Computed values

Within SevenNet-l3i5 (machine-learned potential), Hf substituting for Nb (site 1 of 2) in NbRh (P2/m) (1 in 12) is found to have a ΔE_sub of -0.84 eV.